DFT results

| crystal | symmetry | case | method | remark | result |
|---|---|---|---|---|---|
| a free-standing (-101) film of 8 cation layers cut from monoclinic (P21/c) Hf0.5Zr0.5O2 | - | Hf and Zr in alternate planes, with 3 × (O replaced by 2 F) on each face per 35 Å² cell | r2SCAN+rVV10 | not checked against measurements | mean bond length of F bound to 1 cation (at the surface) 1.89 Å; mean Bader charge of F bound to 1 cation (at the surface) -0.67 e; mean bond length of F bound to 2 cations (at the surface) 2.13 Å; mean Bader charge of F bound to 2 cations (at the surface) -0.75 e; mean bond length of O bound to 3 cations (at the surface) 2.07 Å; mean Bader charge of O bound to 3 cations (at the surface) -1.28 e |
| 2H-MoS2 | P63/mmc | Cl on S's site next to interstitial H, 2H polytype, at the measured lattice, charge 0, Cs symmetry, atom: the defect's H, with 1 Mo and 1 Cl as neighbours | r2SCAN | - | on-site force constant (stiffest axis, with all other atoms held) 16.7 eV/Å²; on-site force constant (middle axis, with all other atoms held) 1.93 eV/Å²; on-site force constant (softest axis, with all other atoms held) 1.39 eV/Å²; harmonic zero-point energy with H less that with D 62 meV |
| Au_4 on clean Si(100)-p(2×2) with buckled dimers | - | - | r2SCAN+rVV10 | this method missed its lab check; reactions weren't searched for, so a lower one may exist | energy of a form that breaks surface bonds, relative to the lowest intact form -0.49 eV |
| Ga(NH3) + H⁻ channel of DEA to gaseous GaH(NH3) | - | - | PBE0-D3(BJ)//ωB97X-D3(BJ) | not checked against measurements | thermochemical threshold energy at 0 K 2.13 eV |
| gas-phase F-loss channel [WFCl5]⁺ → [WCl5]⁺ + F | - | - | ωB97M-V//ωB97X-D3(BJ) | not checked against measurements | dissociation energy at 0 K 2.12 eV |
| the aqueous cleavage of the Si-O bond of Si(CH3)(OH)2-OSiH3 (a cluster model of a low-k organosilicate) by water (helped by H2PO4⁻) | - | 3 further explicit waters, etchant at 1 mol/L, associative path | ωB97M-V/C-PCM//B3LYP-D4 | this method missed its lab check; in ωB97M-V/SMD it lies below a neighboring minimum, so is no barrier from that side | Gibbs energy of the first transition state relative to the separated reactants (Si-O forms and H transfer, 25 °C) 65.8 kJ/mol; Gibbs energy of the second transition state relative to the separated reactants (Si-O breaks and H transfer, 25 °C) 75.6 kJ/mol |
| N2_i molecule in a-In-Ga-Zn-O at an In:Ga:Zn atomic ratio of 1:2:1 | - | avg. of sites next to voids, E_C − E_F = 0, ref. N2(g) | HSE06 | a learned potential made the glass; not checked against measurements; without dispersion | formation energy (charge 0) 1.08 eV |
| gaseous CH2 | - | name: methylene | PBE0-D3(BJ)//ωB97X-D3(BJ) | not checked against measurements | vertical ionization energy 10.53 eV; vertical electron affinity 0.07 eV; anion vertical detachment energy 0.94 eV |
| gas-phase dissociative ionization e⁻ + AlPhCl → AlCl⁺ + Ph + 2 e⁻ | - | - | r2SCAN-D4//ωB97X-D3(BJ) | not checked against measurements | thermochemical threshold energy at 0 K 10.97 eV |
| reaction Mo(CO)4(NH3)⁺(g) → Mo(CO)4(g) + NH3⁺(g) | - | - | ωB97M-V//ωB97X-D3(BJ) | not checked against measurements; far from the other functionals | dissociation energy at 0 K 4.30 eV |
| isolated neutral Ar–Co atom pair | - | for the lowest-energy unrestricted determinant found | scalar-relativistic r2SCAN | - | net number of unpaired spins (0.5 Å apart) 1; net number of unpaired spins (0.6 Å apart) 1; net number of unpaired spins (0.7 Å apart) 1; net number of unpaired spins (0.8 Å apart) 1; net number of unpaired spins (0.9 Å apart) 1; net number of unpaired spins (1 Å apart) 1 |
| O vacancy decorated with H and F near the interface of amorphous Al2O3 on amorphous InGaZnO4 | - | 1.2 Å from interface 1 on the amorphous Al2O3 side | HSE06 | one site in one model | net spin moment (charge state +2) 0.00 μB |